DFT results

1. WGeSi (I4mm), (100) facet, 6.6 Å film: WC (remark: doubtful: it includes the strain energy of another functional's geometry) surface energy 2.6 J/m²
2. Si2CGe (P3m1), (11-20) facet, 3.5 Å film: PET-OMAD-S (machine-learned potential) surface energy 0.6 J/m²
3. Al6C3SeS2 (P31m), (10-10) facet, 15.5 Å film: PBEsol surface energy 1.1 J/m²
4. L12 Pt3Pd, (111) facet, 9.1 Å film: EAM (force field) surface energy 2.0 J/m²
5. WCoAl (P3112), (0001) surface, 6.4 Å film: PBEsol surface energy 2.2 J/m²
6. AuIn2 intermetallic (Fm-3m), (111) facet, 11.6 Å film: PBE surface energy 0.5 J/m²
7. AuCoC2Se2 (Pc), (010) facet, 5.6 Å film: PBE surface energy 0.1 J/m²
8. Al3Ba3SiGe2 (R32), (10-10) facet, 6.6 Å film: PET-OMat-S (machine-learned potential) surface energy 0.7 J/m²
9. tungsten chromium silicide (WCrSi4) (C2/m), (100) facet, 15.3 Å film: SevenNet-l3i5 (machine-learned potential) surface energy 1.5 J/m²
10. Ag (Fm-3m), (110) surface, 10.0 Å film: r2SCAN (remark: doubtful: it includes the strain energy of another functional's geometry) surface energy 1.1 J/m²; vs experimental value: Ag (Fm-3m): mean surface energy 1.1 J/m²
11. wurtzite HgTe (P63mc), (10-10) surface, 8.0 Å film: PBEsol surface energy 0.1 J/m²
12. scandium gallium oxide (ScGaO3) (C2/m), (100) facet, 19.0 Å film: PBE surface energy 0.5 J/m²
13. ZnCdNF (P3m1), (11-20) facet, 8.5 Å film: PBE (remark: doubtful: it includes the strain energy of another functional's geometry) surface energy 0.5 J/m²
14. iridium platinum oxide (IrPtO4) (Cmmm), (010) facet, 9.7 Å film: PBE surface energy 1.2 J/m²
15. ordered Sc0.5Ga0.5N (P3m1), (11-20) facet, 5.0 Å film: PBE (remark: doubtful: it includes the strain energy of another functional's geometry) surface energy 1.5 J/m²
16. rutile MoO2 (P42/mnm), (001) surface, 4.8 Å film: PBE surface energy 1.4 J/m²
17. MnP-type palladium monogermanide, (001) facet, 6.2 Å film: PBE (remark: doubtful: it includes the strain energy of another functional's geometry) surface energy 1.2 J/m²
18. hafnium vanadium oxide (HfVO4) (I4_1md), (110) facet, 9.5 Å film: MACE-MPA-0 (machine-learned potential) surface energy 0.7 J/m²
19. chalcopyrite copper indium telluride, (110) facet, 8.7 Å film: LDA (remark: doubtful: it includes the strain energy of another functional's geometry) surface energy 0.5 J/m²
20. MnFeNi intermetallic (P3m1), (11-20) facet, 4.9 Å film: vdW-DF-C09 (remark: doubtful: it includes the strain energy of another functional's geometry) surface energy 3.7 J/m²
21. RuCoAl2 intermetallic (P4/mmm), (110) facet, 8.2 Å film: PBE (remark: doubtful: it includes the strain energy of another functional's geometry) surface energy 2.2 J/m²
22. zinc blende hafnium carbide, (110) facet, 8.9 Å film: PBE surface energy 2.0 J/m²; vs experimental value: HfC (phase not stated): mean surface energy 1.825 J/m² (1773 K, multiphase equilibrium)
23. indium gallium sulfide (InGaS3) (C2/m), (110) facet, 11.0 Å film: r2SCAN surface energy 0.7 J/m²
24. CuZrSiAs (P4/nmm), (100) facet, 7.3 Å film: WC (remark: doubtful: it includes the strain energy of another functional's geometry) surface energy 1.8 J/m²